DFT results

Compound; Space group; Theory; Static dielectric constant; experimental value
zinc-blende CdTe; -; r2SCAN0; 10; static permittivity = 10.2 (zincblende, 300 K)
Li2B4O7; I4_1cd, tetragonal; BLYP; 6; static permittivity = 9.5 (single crystal, (110)-cut <001>-propagation SAW substrate)